Calculated properties

1. HfZrTi4N6 (hafnium zirconium titanium nitride) (#156), neutral Zr-site vacancy, 48-site supercell, all Δμ = 0 relative to the elemental phases: r²SCAN formation energy 2.45 eV
2. AuSn3Te4 (gold tin telluride) (#160), neutral Te antisite on the Sn site (site 1 of 3), 32-site supercell, all Δμ = 0 relative to the elemental phases: GGA-PBEsol formation energy 0.78 eV
3. AuAgIn intermetallic (#107), (110)-oriented surface, 10.1-Å-thick slab: HSE density of states within about 0.2 eV of the Fermi level 0.254 states/eV per atom
4. Cu8GaSiGe (#44): r²SCAN mean distance from Si to its 10 nearest neighbours 2.464 Å
5. RbNa2Bi intermetallic (#225), (110)-oriented surface, 16.9-Å-thick slab: LDA work function 3.05 eV
6. Sc5Pd4Al intermetallic (#123), (110)-oriented surface, 9.3-Å-thick slab: BEEF-vdW work function 3.79 eV
7. ScNi2Ge2 (scandium nickel germanide) (#139), Y replacing Sc, 1 out of 5: GGA-PBEsol density of states within about 0.4 eV of the Fermi level 0.706 states/eV per atom
8. Nb2VCN2 (#6), O replacing C (site 1 of 2), 1 out of 4: HSE substitution energy -4.37 eV
9. InAl4P2As3 (#44): r²SCAN formation energy -0.61 eV per atom
10. HRhS2 (Pmn21), sheet, 1 layer: rVV10 formation energy -0.37 eV per atom
11. Y2PtCu4Ga3 intermetallic (#115), neutral Ga antisite on the Y site, 30-atom host supercell: r2SCAN+SOC density of states within about 0.4 eV of the Fermi level 0.451 states/eV per atom
12. RbFeMo2O8 (rubidium iron molybdenum oxide) (#147), (10-10)-oriented surface, 4.9-Å-thick slab: GGA-PBEsol (remark: not the ground state) electron affinity 6.25 eV
13. Ba8Au2AgP (barium gold silver phosphide) (#10): r²SCAN density of states within about 0.4 eV of the Fermi level 0.827 states/eV per atom
14. Mg3ScZn8 (P3m1), neutral Sc-on-Mg antisite (next to 1 Mg, 3 Sc and 12 Zn), 36-atom cell: HISS density of states within about 0.4 eV of the Fermi level 0.298 states/eV per atom
15. ordered In0.6Ga0.4Te (#139): PET-OMat-S (machine-learned potential) formation energy -0.25 eV per atom
16. RuIrO4 (ruthenium iridium oxide) (#109): SevenNet-0 (machine-learned potential) lowest optical phonon at the zone centre (negative if imaginary) 104.1 cm⁻¹
17. Ti2V3C4 (titanium vanadium carbide) (#12), (001)-oriented surface, 19.0-Å-thick slab: HSE density of states within about 0.2 eV of the Fermi level 0.387 states/eV per atom
18. Ge6SiC (#8), (010)-oriented surface, 7.5-Å-thick slab: HSE theoretical smallest direct gap 0.627 eV
19. ordered Ga0.5Al0.5Sb (#160), neutral Al-site vacancy (site 2 of 2), 32-site supercell, all Δμ = 0 relative to the elemental phases: LDA (remark: doubtful) formation energy 2.30 eV
20. TaRuSi (tantalum ruthenium silicide) (#11): MACE-MPA-0 (machine-learned potential) bulk modulus 214 GPa
21. Al3AsSb2 (#186), neutral Sb self-interstitial, 48-site supercell, all Δμ = 0 relative to the elemental phases: MACE-MPA-0 (machine-learned potential) formation energy 2.70 eV
22. Ba2RhBiN (barium rhodium bismuth nitride) (#123), B replacing N, 1 out of 6: MACE-MPA-0 (machine-learned potential) substitution energy 0.96 eV
23. WPtAu intermetallic (#129), (100)-oriented surface, 5.5-Å-thick slab: HSEsol (remark: doubtful: it includes the strain energy of another functional's geometry) surface energy 2.20 J/m²
24. ZrPS (#129): GGA-PBEsol density of states within about 0.2 eV of the Fermi level 0.327 states/eV per atom